InAsO₄·H₂O(0 1 0) surface (P-1), top layer O, then H | DFT-r2SCAN | tensile surface stress τ averaged over in-plane directions: 1.0 N/m
BaMgSi (P4/nmm), (100) surface, ending in half a plane of BaMgSi over BaMgSi | DFT-r2SCAN | tensile surface stress τ averaged over in-plane directions: 0.7 N/m
NiFe(1 0 0) surface (C2/m), top layer NiFe, then NiFe | DFT-r2SCAN | tensile surface stress τ averaged over in-plane directions: 2.2 N/m
Ga₃PdSr(1 1 0) surface (Cmcm), top layer Ga, then 2 Ga | DFT-r2SCAN | tensile surface stress τ averaged over in-plane directions: 0.7 N/m
ZnCaSi(10-12) surface (P6₃/mmc), top layer ZnSi, then 2 Ca | DFT-r2SCAN | tensile surface stress τ averaged over in-plane directions: 0.2 N/m
wolframite-type WMgO₄(0 1 0) surface (P2/c), top layer 2 O, then Mg | DFT-r2SCAN | tensile surface stress τ averaged over in-plane directions: 0.8 N/m
Pd₄LaSb(0 1 0) surface (Cmmm), top layer a half layer of LaSb, then Pd | DFT-r2SCAN | tensile surface stress τ averaged over in-plane directions: 1.4 N/m
Pd3Zn5 (Cmmm), (110) surface, ending in half a plane of Zn over Pd | DFT-r2SCAN | tensile surface stress τ averaged over in-plane directions: 1.4 N/m
Al₂₂Mo₅(1 0 0) surface (Fdd2), top layer Al, then MoAl | DFT-r2SCAN | tensile surface stress τ averaged over in-plane directions: 2.4 N/m
BiSbO₃(1 0 0) surface (Pnnm), top layer Bi, then Sb | r2SCAN+rVV10 | tensile surface stress τ averaged over in-plane directions: 0.0 N/m
B2 W₀.₅Mo₀.₅(1 0 0) surface (Pm-3m), top layer a half layer of Mo, then W | DFT-r2SCAN | tensile surface stress τ averaged over in-plane directions: 5.1 N/m
Pr9Ga4 (I4/m), (100) surface, ending in half a plane of Pr over Pr and PrGa | DFT-r2SCAN | tensile surface stress τ averaged over in-plane directions: 0.9 N/m
Mo₃W₈Ta(2 0 -1) surface (C2/m), top layer a half layer of Ta, then Mo | DFT-r2SCAN | tensile surface stress τ averaged over in-plane directions: 2.8 N/m
AgYTeS(10-14) surface (R-3m), top layer S, then Ag | r2SCAN+rVV10 | tensile surface stress τ averaged over in-plane directions: 1.3 N/m
Al₂Zn₉Y₃(1 0 0) surface (Immm), top layer Al2Zn9Y3, then Al2Zn9Y3 | DFT-r2SCAN | tensile surface stress τ averaged over in-plane directions: 1.7 N/m
Ga₂Pd₅Y(1 0 1) surface (I4/mmm), top layer a half layer of Pd, then Pd and Ga | DFT-r2SCAN | tensile surface stress τ averaged over in-plane directions: 1.7 N/m
CsCl-type ThTe(1 1 0) surface, top layer ThTe, then ThTe | r2SCAN+rVV10 | tensile surface stress τ averaged over in-plane directions: 1.2 N/m
fcc Ca(1 1 0) surface (Fm-3m), top layer Ca, then Ca | DFT-r2SCAN | tensile surface stress τ averaged over in-plane directions: 0.3 N/m
L12 AlTi₃(1 1 0) surface, top layer a half layer of TiAl, then 2 Ti | DFT-r2SCAN | tensile surface stress τ averaged over in-plane directions: 1.7 N/m
Mn₂Rb₃Cl₇(0 0 1) surface (I4/mmm), top layer Cl, then Rb | r2SCAN+U+rVV10 | tensile surface stress τ averaged over in-plane directions: 0.0 N/m
PrYbSe3 (Cmcm), (011) surface, ending in Se over Se, Se and Pr2Yb2 | r2SCAN+rVV10 | tensile surface stress τ averaged over in-plane directions: 1.1 N/m
IrCoLa₂O₆(1 1 -3) surface (P2₁/c), top layer O, then 3 O | DFT-r2SCAN | tensile surface stress τ averaged over in-plane directions: 2.0 N/m
Au₂Pt₃Ba(0001) surface (P6/mmm), top layer a half layer of BaAu₂, then 3 Pt | DFT-r2SCAN | tensile surface stress τ averaged over in-plane directions: 2.8 N/m
monoclinic FeGe(3 1 -2) surface, top layer FeGe₂, then 2 Fe | DFT-r2SCAN | tensile surface stress τ averaged over in-plane directions: 2.3 N/m
Pd₄La₃(14-50) surface (R-3), top layer Pd, then La | DFT-r2SCAN | tensile surface stress τ averaged over in-plane directions: 1.1 N/m
NbV2O7 (Pa-3), (100) surface, ending in O over V | DFT-r2SCAN | tensile surface stress τ averaged over in-plane directions: 0.7 N/m
InPd₃(1 1 0) surface (Pm-3m), top layer a half layer of Pd, then PdIn | DFT-r2SCAN | tensile surface stress τ averaged over in-plane directions: 1.1 N/m
CrSc₂C₃(1 3 1) surface (Pbam), top layer C, then CrC₂ | DFT-r2SCAN | tensile surface stress τ averaged over in-plane directions: -0.3 N/m
In₄HgTe₃(0 1 0) surface (Pmn2₁), top layer 2 In, then Hg | r2SCAN+rVV10 | tensile surface stress τ averaged over in-plane directions: 0.2 N/m
LuH₃(10-10) surface (P-3c1), top layer H, then LuH₂ | DFT-r2SCAN | tensile surface stress τ averaged over in-plane directions: 0.2 N/m
CuNi(0001) surface (R-3m), top layer Cu, then Ni | DFT-r2SCAN | tensile surface stress τ averaged over in-plane directions: 2.0 N/m
CrP(0 0 1) surface (Pnma), top layer P, then Cr | DFT-r2SCAN | tensile surface stress τ averaged over in-plane directions: -0.5 N/m